Compound, Space group, System, Theory, Result, lab value
C2H2N6O4, P2_1/c, at a pressure of 4.5 GPa, DD-RSH-CAM, calculated minimum direct band gap 6.676 eV, -
Pb3CdSe4, P4/mmm, biaxially strained by +2% in the (100) plane, HSE, calculated minimum direct band gap 0.883 eV, -
CS2, Cmce, -, DD-r2SCANH, calculated minimum direct band gap 5.780 eV; median photon energy of the optical transitions 7.109 eV, -
InF3, R-3c, biaxially strained by -1% in the (0001) plane, PBE0@PBE, calculated minimum direct band gap 7.231 eV, unstrained InF3 (R-3c): band gap 8.2 eV
Pb6ZnSTe6, R3m, -, r²SCAN, calculated minimum direct band gap 0.906 eV, -
wurtzite CuH, -, "+2.4% biaxial strain parallel to (0001), zero out-of-plane strain", GGA-PBEsol, calculated minimum direct band gap 1.432 eV, -
C16H24B2P2, P-1, at a pressure of 2 GPa, mBEEF, calculated minimum direct band gap 4.208 eV, -
CaGe2S3, I4/mmm, at the lattice parameters of CaSn2S3, HSE, calculated minimum direct band gap 1.389 eV; directionally averaged hole effective mass (harmonic mean) 0.211 m₀, -
C18H12Br4, P-1, -, rVV10, calculated minimum direct band gap 1.229 eV, -
LiAs3O8, C2/m, biaxially strained by +3% in the (001) plane, HSE, calculated minimum direct band gap 2.714 eV, -
Zn5CdSiO8, Immm, -, r²SCAN, calculated minimum direct band gap 1.304 eV, -
PtTl2F6, P-3m1, -3% uniaxial strain parallel to [1-100], HSE, calculated minimum direct band gap 3.854 eV; median photon energy of the optical transitions 8.518 eV, -